Simulation summary

Calculations on MoCl4 + O2 + H2 thermal ALD of Mo on an Mo(321) substrate, reactants dosed in the order listed (doses: 10 Pa for 2 s then 100 Pa for 10 s then 100 Pa for 10 s, with 5 s purges) with a mean-field microkinetic model on rev-vdW-DF2 (worse than guessing on published processes) (remark: this model missed its lab check; every site acts as a step edge in the model; saturation is unsure, as dense layers rebuild the surface; no growth of Mo, with solid MoO2 favoured; that may be false, as this functional puts deposition too far uphill) yield a net Mo gain per ALD cycle at a substrate temperature of 100 °C of 0.00 atoms/nm² and a net Mo gain per ALD cycle at a substrate temperature of 200 °C of 0.00 atoms/nm².
With a mean-field microkinetic model on r²SCAN+rVV10//rev-vdW-DF2 (worse than guessing on published processes), we obtain for thermal ALD of Mo3Si on Si-terminated Mo3Si(110) using Mo(C6H6)2 and then SiH3N(CH3)2 (doses: 10 Pa for 2 s then 100 Pa for 10 s, with 5 s purges) (remark: this model missed its lab check; the model has no sink for the precursor's carbon, so any that stays limits growth; no growth of Mo3Si, with solid Si3N4 favoured; that may be false, as this functional puts deposition too far uphill) a net Mo gain per ALD cycle at a substrate temperature of 200 °C of 0.00 atoms/nm² and a net Si gain per ALD cycle at a substrate temperature of 200 °C of 0.00 atoms/nm².